{"formula": "methylated amorphous SiO2 with 2.8 × 10¹⁴ Si-CH3/cm² and 1.4 × 10¹⁴ OH/cm² (SiOCH model)", "case": "reaction O-H* + SiH2(NEt2)2 → O-SiH(NEt2)2* + H2 (SiH2(NEt2)2 = bis(diethylamino)silane), 1.45 nm² cell, gas at 10 Pa", "xc": "transition-state theory on r²SCAN+rVV10", "remark": "this method missed its lab check on sticking probabilities; one patch of a glass that a learned potential made; the slab may have a lower form; with estimated vibrations", "log10 of the frequency factor for reaction of the adsorbed molecule in s⁻¹ at 250 °C": 12.0, "log k (base 10, k in s⁻¹) for the surface reaction from the adsorbed state at 250 °C": -2.3}